hexagonal Mg (0001)/tetragonal Sr2Nb5O9 (001) / r2SCAN+rVV10 / work of separation 0.988 J/m² / d_min (film–substrate) 1.99 Å / ΔΦ (film relative to the substrate) 0.893 eV
hexagonal C (0001)/monoclinic Ba2TiO4 (001) / r2SCAN+rVV10 / d_min (film–substrate) 3.04 Å / interface dipole potential step ΔV 0.00493 eV
cubic MgAg (110)/cubic CdTe (110) / r2SCAN+rVV10 with HSE06 band edges (remark: this method failed a lab check: a barrier's change between two metals on one substrate) / n-type SBH 0.249 eV / p-type SBH 1.04 eV
Ge/Zn0.25Cd0.625Mg0.125S interface, pseudomorphic on Ge(110) / HSE06 + SOC / valence band offset Ev(first layer) − Ev(second layer) 2.11 eV / calculated band gap of the first layer 0.716 eV / calculated band gap of the second layer 2.55 eV
Y on Ge(111) / r²SCAN / interfacial energy σ -3.67 J/m²
GaS/In2Se3-up bilayer / r2SCAN+rVV10 with HSE06 band edges (remark: this method failed a lab check: barrier for holes) / valence band offset Ev(bottom layer) − Ev(top layer) -0.00457 eV
Ag on amorphous ZrO2 / r²SCAN (remark: a learned potential made the glass; this method failed a lab check: effective work function on HfO₂) / metal gate effective work function 4.04 eV
cubic CoAl2O4 (100)/cubic SrTiO3 (100) / r2SCAN+rVV10 / work of separation 2.31 J/m² / d_min (film–substrate) 1.87 Å / interface dipole potential step ΔV 1.37 eV
P63/mmc CuScO2(11-22) on F-43m ZnSe(110), fit 2 / r2SCAN+rVV10 / work of separation 0.887 J/m² / d_min (film–substrate) 1.92 Å / interface dipole potential step ΔV -0.573 eV
tetragonal Mo2B (001)/cubic CuAu3 (100) / r2SCAN+rVV10 / work of separation 4.38 J/m² / d_min (film–substrate) 2.64 Å / ΔΦ (film relative to the substrate) -0.123 eV
orthorhombic CaZrO3 (100)/cubic BaSnO3 (110) interface, fit 3 / r2SCAN+rVV10 with HSE06 band edges / valence band offset Ev(film) − Ev(substrate) -0.0511 eV / conduction band offset Ec(film) − Ec(substrate) 3.00 eV
Ru (0001) on a LaOBr (001) substrate / r2SCAN+rVV10 with HSE06 band edges / n-type SBH 1.56 eV
orthorhombic MoO3 (100)/cubic CdSe (110) / r2SCAN+rVV10 / work of separation 0.227 J/m² / d_min (film–substrate) 2.77 Å / interface dipole potential step ΔV 0.935 eV
P42/mnm RuO2(100) on Pnma CaTiO3(001) / r2SCAN+rVV10 / d_min (film–substrate) 1.91 Å / interface dipole potential step ΔV 1.27 eV
La0.5Bi0.5InO3/BaTiO3 interface, pseudomorphic on KTaO3(001) / a dielectric-dependent hybrid + SOC (remark: this method failed a lab check: barrier for electrons) / conduction band offset Ec(second layer) − Ec(first layer) -1.62 eV
cubic NiSi2 (110)/TiO2 (100) (P4_2/mnm) / r2SCAN+rVV10 (remark: this method failed a lab check: work of separation) / work of separation 0.830 J/m²
P6222 TaGe2(10-10) on Pm-3m HoRh(110) / r2SCAN+rVV10 / work of separation 3.28 J/m² / d_min (film–substrate) 2.43 Å / ΔΦ (film relative to the substrate) 0.240 eV
tetragonal Cu2HgSiTe4 (001)/orthorhombic InBr (010) interface / r2SCAN+rVV10 with HSE06 band edges / valence band offset Ev(film) − Ev(substrate) 0.0178 eV / conduction band offset Ec(film) − Ec(substrate) -0.595 eV
orthorhombic CdP2 (110)/monoclinic Cu2SnS3 (010) / r2SCAN+rVV10 / work of separation 0.915 J/m² / d_min (film–substrate) 2.14 Å / interface dipole potential step ΔV -1.13 eV
R-3m CdCN2(01-12) on P21/c TaON(100) / r2SCAN+rVV10 with HSE06 band edges / valence band offset Ev(film) − Ev(substrate) 0.966 eV / conduction band offset Ec(film) − Ec(substrate) 1.49 eV
rhombohedral Bi (01-12)/orthorhombic RuSb2 (110) / r2SCAN+rVV10 / d_min (film–substrate) 3.00 Å / interface dipole potential step ΔV -0.397 eV
F-43m InAs(110) on Cmcm BaPdS2(110) / r2SCAN+rVV10 / work of separation 0.524 J/m² / d_min (film–substrate) 2.70 Å / interface dipole potential step ΔV 1.49 eV
Pt (001) on a Li2O (110) substrate / r2SCAN+rVV10 with HSE06 band edges / n-type SBH 3.81 eV
In0.8125Al0.1875As/AlSb on AlAs0.375Sb0.625(001) / HSE06 + SOC / conduction band offset Ec(second layer) − Ec(first layer) 0.957 eV / valence band offset Ev(first layer) − Ev(second layer) -0.447 eV / calculated band gap of the first layer 0.727 eV / calculated band gap of the second layer 1.24 eV